DFT results

Interstitial Cl in NiSi [Pnma] (most stable site, Cl takes a site of Si and pushes that atom out, Cl next to 6 Ni and 3 Si, one Si atom moved from its own site to a site of Ni, host Ni displaced off the lattice sites, Cl taken from HCl with release of H2) was studied in r²SCAN (remark: not checked against measurements; the small cell strains the interstitial, raising its energy), where its solution energy without ZPE correction equals 5.64 eV and its ZPE-corrected solution energy equals 5.62 eV.
Si-Si bond cleavage in Si(SiH3)2F-SiH3 (a cluster model of silicon) by OH⁻ in aqueous solution (3 extra explicit H2O, [etchant] = 1 M, associative pathway) was studied in ωB97M-V/SMD//B3LYP-D4 (remark: this method missed its lab check; rough, as its top isn't a saddle), where its gas-phase electronic term ΔE‡_gas of the Gibbs energy of activation at 25 °C equals 15.5 kJ mol⁻¹, its implicit-solvent correction to the activation free energy at 25 °C equals 14.0 kJ mol⁻¹, its ΔZPVE term in ΔG‡ (25 °C) equals -4.9 kJ mol⁻¹, its thermal enthalpy contribution to ΔG‡ at 25 °C equals -2.3 kJ mol⁻¹ and its entropic contribution (−TΔS‡) to the Gibbs free energy of activation at 25 °C equals 4.0 kJ mol⁻¹.
SiMe3(NHSiMe3) adsorbed on bare Mo(110) (associative (non-dissociative) adsorption at 0.89 nm⁻²) was studied in r2SCAN+rVV10, where its sum of the net atomic Bader charges over the adsorbate equals -0.17 e and its adsorption-induced work function change equals -1.41 eV.
Within r²SCAN, an O atom (bonded to 3 In and 1 Zn; 2.75 Å from the defect) at an O vacancy holding two H (charge +2; as one H on metal and a hydroxyl; the missing O was bonded to 2 In and 2 Zn; nearest metals Zn at 1.9 Å, Zn at 2.0 Å, In at 2.3 Å, In at 2.7 Å and Ga at 3.5 Å) in a-InGaZnO4 (low density, 5.24 g/cc) (remark: not checked against measurements; a learned potential made the glass; without the cell's charged background, about 0.2 eV higher per unit of positive charge; with the core hole its sign may differ) is found to have an initial-state oxygen 1s core-electron binding energy minus its mean value in the film without defects of 0.20 eV and a defect-induced initial-state shift in the O 1s binding energy of the same atom of 0.20 eV.